Compound; Symmetry; Case; Method; Remark; Result
monoclinic ZrO2; P2_1/c, no. 14; C–Al defect pair (C_O–Al_Zr), charge +1, on the O site with 3 Zr at 2.05 to 2.16 Å; r²SCAN; -; "average Bader charge of 2 O atoms 2.0 Å from the defect center -1.22 e; q_Bader(O) for one atom 2.4 Å from the defect center -1.44 e; q_Bader(O) for one atom 2.5 Å from the defect center -1.45 e; q_Bader(Zr) for one atom 2.7 Å from the defect center 2.51 e; q_Bader(O) for one atom 2.8 Å from the defect center -1.45 e; q_Bader(O) for one atom 2.9 Å from the defect center -1.44 e"
elementary step CH3CH2I* → C2H5* + I* on Mo(110) precovered with 2.3 cyclopentadienyl groups per nm²; -; 1.75 nm² cell; optB88-vdW//rev-vdW-DF2; the same calculation in rev-vdW-DF2 missed its lab check on clean surfaces' barriers; "activation energy from the adsorbed reactant 0.26 eV; transition-state energy relative to the separately adsorbed products 2.33 eV"
the reaction RuCp2* → Ru(Cp)* + (Cp)* on Al-terminated RuAl(100) precovered with 14.9 Al per nm²; -; 1.61 nm² cell; r2SCAN+rVV10//rev-vdW-DF2; "the same calculation in rev-vdW-DF2 missed its lab check on clean surfaces' barriers; the layer is metastable; DFT didn't follow the whole path; it binds differently on the clean surface; the clean surface's value is doubtful"; ETS(covered) − ETS(clean), both relative to the gas phase -2.04 eV
monoclinic HfO2; P21/c; W on Hf's site next to interstitial O, charge +1, spin 1/2, about C1 symmetry, nucleus: Hf with 7 O at 2.05 to 2.27 Å, 3.05 Å from the atom with the most spin; DD-PBE0 on HSE06 geometries; this charge is never the stable one; N↑ − N↓ in the atom's Voronoi cell -0.009 electrons
excess Pd atom in non-crystalline Ta4N; -; relaxed from the largest voids, mean over sites; r²SCAN; "this method missed its lab check; a learned potential made the glass; single hops understate the barrier to diffusion"; "lowest barrier for a single hop 2.06 eV; E_sol at the saddle point of the easiest hop, referenced to bulk Pd 1.44 eV"
cubic BAs; -; Rh substituting for B (Rh_B); HSE; -; "no-phonon line energy for electron trapping by the defect in charge state +1 1.22 eV; structural relaxation energy after a defect of charge +1 captures an electron 0.36 eV; mean phonon energy of the q → q − 1 electron-capture transition with q = +1 32 meV; lower limit of the Huang-Rhys parameter for electron capture at q = +1 11.3; classical barrier height Eb for radiationless electron capture at defect charge +1 0.53 eV; emission peak energy for radiative electron capture in charge state +1 0.87 eV"
rhombohedral Bi; R-3m, no. 166; (11-20) slab, A7 structure, 15.9 Å slab, with a stepped cut in a cell of 7.85 × 8.69 Å at 108°, for the Bi atom 0.14 Å below the outermost atom; r²SCAN; may depend on the slab's thickness; "Bader charge 0.00 e; nearest-neighbour Bi-Bi distance 3.038 Å"
zincblende GaAs; -; O–Be defect pair (O_As–Be_Ga), in its lowest form at each charge; HSE; -; "change in defect formation energy at -1.5% volumetric strain under hydrostatic deformation, charge state 0 -178 meV; change in defect formation energy at +1.5% volumetric strain under hydrostatic deformation, charge state 0 167 meV; E_f(ε) − E_f(0) for charge state q = 0, biaxial strain ε = -2% in the (001) plane, most favorable orientation -295 meV; E_f(ε) − E_f(0) for charge state q = 0, biaxial strain ε = +2% in the (001) plane, most favorable orientation 237 meV; formation enthalpy change of the defect in charge state 0 with uniaxial loading along [110] to -1% strain, preferred orientation -113 meV; formation enthalpy change of the defect in charge state 0 with uniaxial loading along [110] to +1% strain, preferred orientation 15 meV"
amorphous SiBCN with 8% H (modelled as Si28B24N54C8H10); -; reaction B-C + HBr → B-Br + H-C of one molecule with one B-C bond, at one 1.57 Å bond picked as typical, with the attacked B bonded to 2 N and 1 C, and the leaving C to 2 B and 2 Si at angles of 108°, 113° and 114° to the bond; PBE0-D3(BJ) on r2SCAN+rVV10 geometries; "barely checked against measurements; the glass is a bond-switching model; other bonds change too; this glass's gap and easiest reactions may be those of defects; probably about 0.2 eV too low, to judge by coupled cluster on molecules"; "transition-state energy relative to the gas-phase molecule and pristine glass 3.27 eV; activation energy Ea from the lowest-energy pre-reaction state at the bond 1.47 eV"
zinc-blende InAs; F-43m; Br on As's site, charge +2, no free-carrier scattering, 1e20 defects/cm³; r2SCAN + T-matrix and Boltzmann transport; "this method missed its lab check on dopants that give free carriers; the defect's scattering is probably a little low; the host's gap nearly or wholly closes in this functional"; "κph at T = 200 K 17.6 W/(m K); κph at T = 400 K 10.0 W/(m K); κph at T = 600 K 6.93 W/(m K)"
NH2/NH-terminated β-Si3N4(0001) (6.0 NH2 nm⁻², 6.0 NH nm⁻²); -; band of the symmetric N-H stretch of weakly hydrogen-bonded NH2 bonded to Si (4 modes per cell) at the reacting site before the step N-H* + HfCl4 → N-HfCl3* + HCl, 1.5 nm² cell; r2SCAN+rVV10; not checked against measurements; IR intensity per cell with the field normal to the surface 0.0 km/mol
nitrided SiO2 film on the polar 4H-SiC surfaces; -; "O atom (bonded to 2 Si at 1.60 to 1.71 Å with an angle of 128°; 2.2 Å from the defect's centre; 4.1 Å into the amorphous SiO2 from the interface at the Si face (0001) of 4H-SiC) at interstitial H (charge -1; 2.1 Å into the amorphous SiO2 from the interface at the Si face (0001) of 4H-SiC) in a stack"; r2SCAN ΔSCF on HSE06 geometries; "atoms' shifts narrowly missed their lab check; one small model of the interface"; O 1s core-level shift relative to the same atom in the defect-free structure -1.96 eV
hexagonal WC; P-6m2, no. 187; diffusion of interstitial He, in the fastest direction, along [001], under 1 bar of He, as if the solution stayed dilute and no compound formed; PBEsol + harmonic transition-state theory on rescaled r2SCAN geometries and vibrations; not checked against measurements; "common logarithm of the permeability coefficient in atoms per metre per second at 100 °C -70.6; common logarithm of the permeability coefficient in atoms per metre per second at 400 °C -32.0; common logarithm of the permeability coefficient in atoms per metre per second at 800 °C -14.1"
wurtzite GaN; -; Li–Al defect pair (Li_Ga–Al_Ga), net spin 2 μB at charge 0 and 1 μB at charge -1; DD-r2SCAN; -; "acceptor ionization energy (0/1-) 0.88 eV; transition level ε(0/1-) measured down from the CBM 2.81 eV"
low-density non-crystalline InGaZnO4 (mass density 4.75 g/cm³); -; "Zn atom (bonded to 3 O; 2.43 Å from the defect) at two interstitial H from a split H2 (charge 0; as one H on metal and a hydroxyl; the metals nearest to either H are In at 1.7 Å, Zn at 2.4 Å, Zn at 2.4 Å, In at 2.8 Å and Zn at 3.4 Å)"; HSE06 on r2SCAN geometries; "such values missed their lab check; a learned potential made the glass; the structure isn't a minimum in HSE06"; electric quadrupole interaction constant C_Q(⁶⁷Zn) -53.1 MHz
rutile TiO2; P42/mnm; Ir on Ti's site, charge +3, spin 1, about D2h symmetry, nucleus: O with 3 Ti at 1.94 to 2.00 Å, 4.56 Å from the atom with the most spin, mean of 8 alike; HSE; the ground state is unsure; "isotropic ¹⁷O HFCC -0.30 MHz; ¹⁷O anisotropic hfi parameter (A∥ − a)/2 -0.52 MHz; N↑ − N↓ in the atom's Voronoi cell 0.005 electrons; p-orbital spin population in the atom's PAW sphere 0.005 electrons"
initially bare Ge(100), with buckled dimers (p(2×2)), after adsorbing 6.3 S per nm²; -; 1.28 nm² cell; r2SCAN+rVV10; "a rebuilt layer, which a real surface needn't reach; this method missed its lab check on level shifts"; "highest occupied energy level in the top half of the slab with respect to vacuum -5.54 eV; local LUMO energy in the slab's upper half (vacuum level as zero) -5.16 eV"
gaseous RhH(EtCp)(PH2); -; -; ωB97X-D3(BJ); -; molecular dipole moment 2.78 D
bilayer of GaSe-type In2SeTe (Se-In-In-Te from the bottom) in AbbA BccB stacking; -; sites lettered from the bottom, anions in capitals; optB86b-vdW; not checked against measurements; "VBM energy with the top-side vacuum level set to zero -5.252 eV; CB edge position vs. top vacuum level -4.472 eV"
single La impurity atom in densified SiO2 glass; -; charge +3, Fermi level at mid-gap, mean over cells' lowest sites; DD-PBE0 on r2SCAN geometries; "not checked against measurements; the glass is a bond-switching model"; solution energy with a gas-phase La atom as reference -6.05 eV
interstitial Si near the interface of HfO2/SiO2 on Si(001); -; 1.7 Å into the amorphous SiO2 from interface 2, the first interface of SiO2 with HfO2, bonded to 2 O at charge +2, bonded to 3 O + 1 Si at charge 0; HSE; "one site in one model; this method missed its lab check"; 29Si isotropic hyperfine interaction at the main spin-bearing atom, charge state +1 -128.6 MHz
cleavage of Si-O in Si(CH2NH2)(OH)2-OSiH3 by the HF/H3O⁺ pair in water, Si(CH2NH2)(OH)2-OSiH3 being a cluster model of either a low-k film or a silane monolayer; -; 3 further explicit waters, etchant at 1 mol/L, its parts already together, associative path; B3LYP-D4/C-PCM; this method missed its lab check; Gibbs energy change at 25 °C on going from the structure at the foot of the ωB97M-V barrier to the one at its top 36.0 kJ mol⁻¹
Ir in place of one Mo atom 4.6 Å below the Si-terminated hexagonal MoSi2(10-11) surface; -; -; r2SCAN+rVV10 on rescaled rev-vdW-DF2 geometries; the same calculation in rev-vdW-DF2 missed its lab check on pure metals; substitution energy of Ir for Mo relative to bulk Ir and bulk Mo 0.60 eV
low-cristobalite SiO2(101) (single-silanol coverage: 4.9 nm⁻²); -; "band of the Si-O stretch of OH bonded to Si (mixed with the bend of OH bonded to Si; the lower in wavenumber of 2 such; one mode per cell) at the reacting site after the step O-HfCl2(OH)* + H2O → O-HfCl(OH)2* + HCl (earlier: HfCl4 binds at O-H and loses Cl as HCl, then H2O replaces the grafted group's Cl with OH, releasing HCl), 1.6 nm² cell"; rev-vdW-DF2; the product may have lower forms; average length of the stretching bonds 1.628 Å
cubic MgO; Fm-3m, no. 225; vacancy–Ti defect pair (Va_O–Ti_Mg), charge +1, spin 1/2, about C2v symmetry, nucleus: O with 6 Mg at 2.09 to 2.11 Å, 4.67 Å from the atom with the most spin, mean of 2 alike; HSE; -; "smallest-magnitude principal value of the ¹⁷O hyperfine tensor 2.13 MHz; ¹⁷O principal hyperfine coupling constant (middle by magnitude) 2.20 MHz; principal component of A(¹⁷O) with the largest absolute value 2.77 MHz; core-polarization contribution to the ¹⁷O isotropic hyperfine coupling constant -0.19 MHz"
Ge (Fd-3m) doped with 0.781 at.% substitutional Zn (3.4×10²⁰ cm⁻³); -; periodic array of neutral dopants, at the undoped r2SCAN lattice, no spin-orbit coupling, conduction band edge taken at L; r²SCAN; the same calculation in HSE06 missed its lab check; "optical bandgap increase of the undoped host with as many holes in a homogeneous neutralizing background 0.634 eV; optical mass m_opt with the acceptors replaced by host atoms and jellium at the same hole count 0.288 m₀; unscreened free-carrier plasma energy of the dopant-free host under p-type jellium doping to the same carrier concentration 1.81 eV"
rhombohedral BaTiO3; -; W substituting for Ti (W_Ti), with the pure elements as reservoirs; HSE; "a hybrid suits this metal reservoir poorly; not checked against measurements"; "defect formation energy E^f for a mid-gap Fermi level 1.69 eV; most stable charge state with the Fermi level at midgap 2 e; E_f(q = +2, EF = E_VBM) -2.47 eV; E_f(q = +1, EF = E_VBM) 0.84 eV"
diamond cubic Si; Fd-3m, no. 227; Cr–Zn defect pair (Cr_i–Zn_Si), charge 0, spin 2, about Cs symmetry, nucleus: Cr with 1 Zn at 2.45 Å and 9 Si at 2.54 to 2.84 Å, part of the defect and with the most spin; PBEsol on HSE06 geometries; not checked against measurements; ⁵³Cr quadrupolar coupling constant CQ 7.51 MHz
single W adatom on the Ta(110) surface whose outermost layer is one-quarter Cr; -; -; transition-state theory on PBEsol; "not checked against measurements; the added element's arrangement is assumed; the prefactor is assumed, and may be tenfold off"; "adatom-surface atom exchange rate per path at 25 °C 34 s⁻¹; adatom-surface atom exchange rate per path at 100 °C 5000 s⁻¹; adatom-surface atom exchange rate per path at 250 °C 1.5e+06 s⁻¹; adatom-surface atom exchange rate per path at 400 °C 3.5e+07 s⁻¹"
an O vacancy near the interface of amorphous SiO2 on amorphous InGaZnO4; -; 0.8 Å into the amorphous InGaZnO4 from interface 1, total charge +2, reaction: among the atoms of H in the O vacancy + H on a nearby anion, a step that breaks Zn-O, Zn-O, O-H and Si-H and forms Ga-O, Zn-O, Zn-O, O-H and Si-H; r2SCAN + transition-state theory with a kT/h prefactor; "one path at one site in one model; a more direct path may be much lower; an end point may not be fully relaxed; only one step of a longer route, starting from an intermediate; not checked against measurements"; "common logarithm of the zero-point-corrected back-reaction rate in s⁻¹ at 125 °C 4.0; common logarithm of the zero-point-corrected back-reaction rate in s⁻¹ at 400 °C 7.8"
solid Nb2Sr(dmae)2(C2H6O)2(OEt)10 (C2H6O has SMILES CCO); -; molecular crystal, space group Pbcn, 4 formula units per primitive cell, an ordered model of a disordered crystal; PBE0-D4//rev-vdW-DF2; the same calculation in rev-vdW-DF2 missed its lab check on differences between like compounds; "vibrationless sublimation energy Δ_subE at 0 K 146.2 kJ mol⁻¹; heat of sublimation at 298 K (approximated as static energy − 2RT) 141.2 kJ mol⁻¹; D4 contribution to ΔE_sub (static) 192.2 kJ mol⁻¹"
reaction Ir(EtCp)(CO)2* → Ir(cyclo[C(CHCH3)CHCHCHCH])(CO)2* + H* on Ir(111) precovered with 1.9 (EtCp) per nm²; -; 1.61 nm² cell; r2SCAN+rVV10//rev-vdW-DF2; the same calculation in rev-vdW-DF2 missed its lab check on clean surfaces' barriers; "energy of the activated complex relative to the reactant in the gas phase -2.98 eV; ETS(covered) − ETS(clean), both relative to the gas phase 0.62 eV"